First-principles data

| crystal | symmetry | system | functional | result |
|---|---|---|---|---|
| Sc5Hg2B8 | P-3m1 | - | r²SCAN | bulk modulus 140 GPa |
| cubic ZnCa15O16 | F-43m | - | r²SCAN0 | density 3.88 g/cm³; energy above competing phases 480 meV/atom |
| trigonal Hf13Lu3AsTe31 | P3m1 | - | r²SCAN | density 7.38 g/cm³; energy above competing phases 39 meV/atom; cohesive energy 4.53 eV/atom; states at Fermi level 0.21 per eV per atom |
| monoclinic silicon carbide (SiC) | Pm | - | r²SCAN | net moment 0.00 μB per atom |
| La3O3(O2)2 | C2/m | - | r²SCAN | energy of formation -2.77 eV per atom |
| C40 niobium disilicide | - | O_i | r²SCAN | binding energy of one added O atom 0.40 eV; volume that one added O atom takes up 9.1 Å³; change of the cell's net moment with one O atom added 0.00 μB |
| Ba3ScPt2Zn2O3 | P4/mmm | - | r²SCAN | volume 20.1 Å³ per atom |
| trigonal PdSe2O6 | P-3 | (0001) surface, slab: large | the study of adsorption in HSE06 (starting from r²SCAN+rVV10's structures) | adsorption energy of H by HSE06 -1.06 eV |
| Ni21In2P6 | Fm-3m | - | r²SCAN | bulk modulus 203 GPa |
| rhombohedral GdLaCl6 | R3 | - | r²SCAN | bulk modulus 8 GPa |
| MnTiO4 | Cmmm | neutral O vacancy, O-rich | r²SCAN | defect formation energy 2.73 eV |
| tetragonal Fe5Ge2B | I4/mcm | - | r²SCAN | energy of formation -0.01 eV per atom |